Within r2SCAN meta-GGA, NiPd5Cu2 (Pbam) is found to have a shortest Ni–Pd distance of 2.57 Å and a shortest Pd–Cu distance of 2.61 Å.

Within r2SCAN meta-GGA, Sn4ZnV (P4/mcc, #124) is found to have a NN V–V separation of 2.78 Å, a NN Zn–Zn separation of 2.78 Å and a shortest V–Sn distance of 2.83 Å.

Ag3PtSc4 (P4/mmm, #123) was studied in r2SCAN meta-GGA, where its shortest Sc–Pt distance equals 2.85 Å and its shortest Sc–Ag distance equals 2.94 Å.

Fe4PrB4 (P42/n, #86) was studied in r2SCAN meta-GGA, where its NN B–B separation equals 1.75 Å, its shortest Fe–B distance equals 2.02 Å and its shortest Pr–B distance equals 2.80 Å.

AlPd6Fe2 (Fmmm, #69) was studied in r2SCAN meta-GGA, where its shortest Fe–Pd distance equals 2.57 Å and its shortest Pd–Al distance equals 2.57 Å.

Within r²SCAN+rVV10, NH4PbI3 (Pnma) is found to have a shortest N–H distance of 1.03 Å, a shortest H–I distance of 2.73 Å and a shortest Pb–I distance of 3.11 Å.

Within r2SCAN meta-GGA, Ga2Cu9Sr3 (Immm, #71) is found to have a NN Cu–Cu separation of 2.46 Å, a shortest Cu–Ga distance of 2.47 Å and a shortest Sr–Cu distance of 2.93 Å.

ZnAu2AgSc4 (R-3m, #166) was studied in r2SCAN meta-GGA, where its shortest Sc–Au distance equals 2.87 Å, its shortest Sc–Zn distance equals 2.90 Å and its shortest Sc–Ag distance equals 2.93 Å.

Within r²SCAN+rVV10, AuY6Te2 (P-62m, #189) is found to have a shortest Y–Au distance of 2.91 Å and a shortest Y–Te distance of 3.21 Å.

Within r2SCAN meta-GGA, Be3ZnCsF9 (P-6c2, #188) is found to have a shortest Be–F distance of 1.53 Å, a shortest Zn–F distance of 2.02 Å and a shortest Cs–F distance of 2.98 Å.

URbSe2Cl (P21/m, #11) was studied in r²SCAN+rVV10, where its shortest U–Cl distance equals 2.63 Å, its shortest U–Se distance equals 2.78 Å and its shortest Rb–Cl distance equals 3.22 Å.

Within r2SCAN meta-GGA, RhSbO4 (Pnc2, #30) is found to have a shortest Sb–O distance of 1.98 Å and a shortest Rh–O distance of 2.01 Å.

Fe2YB2C (I4/mmm, #139) was studied in r2SCAN meta-GGA, where its shortest B–C distance equals 1.47 Å, its shortest Fe–B distance equals 2.19 Å and its shortest Y–C distance equals 2.47 Å.

ThCe2Cs3Te6 (C2/m, #12) was studied in r²SCAN+rVV10, where its shortest Th–Te distance equals 3.16 Å, its shortest Ce–Te distance equals 3.24 Å and its shortest Cs–Te distance equals 3.77 Å.

Within r2SCAN meta-GGA, Au4Ca4Ba (P42/n, #86) is found to have a NN Au–Au separation of 2.88 Å, a shortest Ca–Au distance of 2.98 Å and a shortest Ba–Au distance of 3.32 Å.

Within r2SCAN meta-GGA, AgSO4 (P-1) is found to have a shortest S–O distance of 1.48 Å and a shortest Ag–O distance of 2.13 Å.

Within r2SCAN meta-GGA, Pd5Si3 (C2/c) is found to have a shortest Pd–Si distance of 2.42 Å.

CdCuRbF6 (Imma, #74) was studied in r2SCAN meta-GGA, where its shortest Cu–F distance equals 1.87 Å, its shortest Cd–F distance equals 2.16 Å and its shortest Rb–F distance equals 2.93 Å.

Within r²SCAN+U, Cr2V4O13 (P21/c) is found to have a shortest V–O distance of 1.65 Å and a shortest Cr–O distance of 1.92 Å.

BaRhGe (P21/c) was studied in r2SCAN meta-GGA, where its shortest Rh–Ge distance equals 2.36 Å and its shortest Ba–Rh distance equals 3.13 Å.

La5SbTe5 (C2/m) was studied in r²SCAN+rVV10, where its shortest La–Te distance equals 3.18 Å and its shortest La–Sb distance equals 3.20 Å.

Within r2SCAN meta-GGA, Zn4O9P2 (P21, #4) is found to have a shortest P–O distance of 1.51 Å and a shortest Zn–O distance of 1.87 Å.

Within r2SCAN meta-GGA, Al5MgLa6 (Cmmm, #65) is found to have a shortest La–Al distance of 3.26 Å and a shortest La–Mg distance of 3.36 Å.

Within r2SCAN meta-GGA, Mo3WB4 (Amm2, #38) is found to have a NN B–B separation of 1.85 Å, a shortest Mo–B distance of 2.32 Å and a shortest W–B distance of 2.32 Å.

Within r2SCAN meta-GGA, InBa (Pmma, #51) is found to have a NN In–In separation of 3.42 Å and a shortest Ba–In distance of 3.60 Å.

PdSrIO6 (C2, #5) was studied in r2SCAN meta-GGA, where its shortest I–O distance equals 1.85 Å, its shortest Pd–O distance equals 2.01 Å and its shortest Sr–O distance equals 2.52 Å.

Sc6Si5 (Ibam, #72) was studied in r2SCAN meta-GGA, where its shortest Sc–Si distance equals 2.62 Å.

CaNiF4 (C2/c) was studied in r²SCAN+U, where its shortest Ni–F distance equals 1.97 Å and its shortest Ca–F distance equals 2.25 Å.

Ti4NiIr3 (I4/mmm) was studied in r2SCAN meta-GGA, where its shortest Ti–Ir distance equals 2.66 Å and its shortest Ti–Ni distance equals 2.66 Å.

In3ZnSc4 (P4/mmm, #123) was studied in r2SCAN meta-GGA, where its shortest Sc–Zn distance equals 2.87 Å and its shortest Sc–In distance equals 3.08 Å.

C8H10N2O3 (Cc, #9) was studied in r²SCAN+rVV10, where its shortest H–N distance equals 1.03 Å, its shortest C–H distance equals 1.08 Å, its shortest C–O distance equals 1.23 Å and its shortest C–N distance equals 1.29 Å.

Fr4PoS (P4/mmm, #123) was studied in r²SCAN+rVV10, where its shortest Fr–S distance equals 3.64 Å and its shortest Fr–Po distance equals 3.89 Å.